Interstitial W (W_i) in alpha-gallium nitride (in the lowest form on its migration path) was studied in GGA-PBEsol (remark: a rival form or path lies close; not checked against measurements), where its charge-state +2 relaxation volume, Fermi level pinned to the valence band edge equals 23.3 Å3 and its defect relaxation volume in charge state +2 at EF = E_CBM equals 34.5 Å3.